{"formula": "ordered Ba2NCl0.2Br0.8", "sg": "R-3m", "xc": "r2SCAN+rVV10", "computed Eg^dir [eV]": 1.179}
{"formula": "příbramite (CuSbSe2)", "sg": "Pnma", "case": "+3% biaxial strain in the (001) plane", "xc": "GGA-PBEsol", "computed Eg^dir [eV]": 0.344}